{"formula": "Ga + H2O dissociation channel of the isolated Ga(OH2) molecule", "xc": "B2GP-PLYP-D3(BJ)//ωB97X-D3(BJ)", "remark": "not checked against measurements", "bond dissociation energy at 0 K [eV]": 0.19}
{"formula": "gas-phase dissociative electron attachment e⁻ + Ni(MeCp)2 → Ni(MeCp)⁻ + MeCp", "xc": "ωB97M-V//ωB97X-D3(BJ)", "remark": "not checked against measurements; a ground state's spin is unsure", "thermochemical threshold energy at 0 K [eV]": 2.80}
{"formula": "the reactant complex of the gas-phase protolysis WH2Cp2 + HI → WHCp2I + H2", "case": "singlet", "xc": "r²SCAN-D4//ωB97X-D3(BJ)", "remark": "not checked against measurements", "enthalpy at 298 K relative to the separated reactants [kJ/mol]": -36.6}
{"formula": "polar o-HfO2 with 3.12% of the cations replaced by Mg and 1.56% of the O sites left vacant as compensation", "case": "(001) epitaxial film, +2% biaxial strain, alloy modeled by one Hf31MgO63 SQS", "xc": "r²SCAN+rVV10", "mean Born effective charge of Mg [e]": 2.25, "mean Born effective charge of Hf [e]": 5.16, "mean Born effective charge of O [e]": -2.57}
{"formula": "rutile (TiO2)", "case": "nearest-neighbor V_Ti–V_O pair, charge -1, spin 1/2, about C1 symmetry, nucleus: O with 3 Ti at 1.95 to 1.98 Å, 2.45 Å from the atom with the most spin", "xc": "PBEsol on HSE06 geometries", "remark": "this charge is never the stable one", "isotropic ¹⁷O hyperfine coupling a [MHz]": -16.9, "axial ¹⁷O hyperfine coupling b (A∥ = a + 2b) [MHz]": -25.7, "quadrupole coupling eQVzz/h of ¹⁷O [MHz]": 1.59, "net spin on the atom (in its Voronoi cell) [electrons]": 0.164}
{"formula": "coincidence interface of RuAl(110) with Ti(0001)", "case": "commensurate 10:18 supercell, rotated 5.3°, with Ti strained -2.2%/-4.2%", "xc": "DFT (PBEsol)", "remark": "not checked against measurements; an idealized interface; the partner is strained, as a thick film wouldn't be", "work of cleaving inside the RuAl, leaving its interfacial layer attached [J/m²]": 4.37}
{"formula": "Al,Ga-codoped polar orthorhombic (Pca2_1) ZrO2 with Al on 3.12% and Ga on 3.12% of the cation sites and compensating vacancies on 1.56% of the O sites", "case": "zero stress, one Zr30AlGaO63 SQS supercell, coherent switching, oxygen moving across the cation planes, Pbcm pathway", "xc": "DFT (PBEsol)", "remark": "not checked against measurements", "switching barrier [meV per formula unit]": 123.6, "energy of the reversed state relative to the start, with the dopants left in place [meV per formula unit]": 8.8, "spontaneous polarization (half the charge switched along c) [μC/cm²]": 71.1}
{"formula": "gas-phase reaction Si3H8 + NH3 → SiH(SiH3)2(NH2) + H2", "xc": "r²SCAN-D4//PBE0-D3(BJ)", "reaction enthalpy at 298 K [kJ/mol]": -22.9}
{"formula": "short-circuited V/o-Hf0.5Zr0.5O2/V heterostructure (polar Pca2_1 phase, all layers (111)-oriented)", "case": "film: 6 cation layers, ordered alloy, single domain, electrodes: BCC V strained to film, interfaces: abrupt, polarization reference: cubic fluorite", "xc": "HSE06 band edges on the r²SCAN+rVV10 line-up", "remark": "this method missed its lab check; an electrode reconstructed", "electron barrier (interface that the polarization points away from) [eV]": 1.39, "electron barrier (interface that the polarization points toward) [eV]": 1.59, "hole barrier (interface that the polarization points away from) [eV]": 4.34, "hole barrier (interface that the polarization points toward) [eV]": 4.15}
{"formula": "Se vacancy near the interface of h-BN on monolayer WSe2", "case": "interface 2, 1.6 Å into the single-layer WSe2, bonded to 3 W", "xc": "HSE06+D3(BJ)", "remark": "one site in one model; one charge is only metastable; includes a wider rearrangement of the stack; not converged with the cell's size; this method missed its lab check", "transition level above valence band of monolayer WSe2 (-1/-2) [eV]": 1.99, "transition level below conduction band of monolayer WSe2 (-1/-2) [eV]": -0.24, "transition level above valence band of h-BN (-1/-2) [eV]": 3.49, "transition level below conduction band of h-BN (-1/-2) [eV]": 2.04}
{"formula": "bare (110) face of tungsten", "case": "reaction C5HF6O2* + H2 → Hhfac + H* at a full inhibitor layer of hexafluoroacetylacetone (enol) (bound by Hhfac → C5HO2F6* + ½ H2; 2.0 per nm²), 1.48 nm² surface unit cell, gas-phase pressure of 10 Pa", "xc": "transition-state theory on rev-vdW-DF2//r²SCAN+rVV10", "remark": "r2SCAN+rVV10 missed its lab check on layers' densities and losses; the adsorbed molecule has a nearly broken bond", "Arrhenius activation energy of the reaction from the adsorbed state (250 °C) [eV]": 1.26, "log10 of the rate constant of the reaction from the adsorbed state in s⁻¹ (250 °C)": 0.6}
{"formula": "non-crystalline Al3Ni", "case": "melt-quenched, frozen ions", "xc": "r²SCAN + Kubo-Greenwood on PBEsol geometries", "remark": "this method missed its lab check on glasses; not fully relaxed; a learned potential made the glass", "residual resistivity [μΩ cm]": 81.9}
{"formula": "non-crystalline InGaZnO4", "case": "Ga atom (with a share of the trapped electrons; neighbours O at 1.89, 1.90 and 1.95 Å; nearest metal Zn at 2.50 Å; 1.47 Å from the defect) at an O vacancy (charge 0; the missing O was bonded to 1 Ga and 2 Zn; nearest metals Ga at 1.5 Å, Zn at 1.5 Å, Zn at 2.2 Å, Ga at 3.2 Å and Ga at 3.6 Å)", "xc": "HSE06 on r²SCAN geometries", "remark": "such values missed their lab check; a learned potential made the glass", "quadrupole coupling C_Q of ⁷¹Ga [MHz]": -20.0, "field-gradient asymmetry η": 0.44}
{"formula": "single Al atom adsorbed at an A-type, square-microfaceted step of Pt(111)", "xc": "r²SCAN+rVV10", "remark": "the slab's magnetism may be an artefact", "energy at the step's foot relative to the terrace [eV]": -1.213}
{"formula": "orthorhombic Pbca (antipolar) ZrO2 doped with Ge at a 6.25% cation-site fraction and made O-deficient by uncompensated vacancies on 1.56% of O sites", "case": "zero stress, one Zr30Ge2O63 special quasirandom structure (SQS)", "xc": "HSE06 on r²SCAN+rVV10 geometries", "remark": "not checked against measurements", "highest filled level relative to the polar Pca21 phase's (aligned at the anions) [eV]": 0.02, "lowest empty level relative to the polar Pca21 phase's (aligned at the anions) [eV]": 0.13}
{"formula": "the transition state of the gas-phase abstraction WO2Cl2 + CH3 → WO2Cl + CH3Cl", "case": "doublet path", "xc": "ωB97X-D3(BJ)", "W-Cl distance (breaking bond) [Å]": 2.29, "W-Cl Mayer bond order (breaking bond)": 0.94, "C-Cl distance (forming bond) [Å]": 2.18, "C-Cl Mayer bond order (forming bond)": 0.42}